Computed values

crystal, space group, method, remark, highest-frequency Γ mode without LO–TO splitting [cm^-1]
BaPdAu2, "R-3m, no. 166", PBEsol, without LO-TO splitting, 179